| Crystal | Symmetry | Functional | ΔH_f [eV atom⁻¹] |
|---|---|---|---|
| Zn2FeSbO6 | P21/m | r²SCAN+U | -1.6 |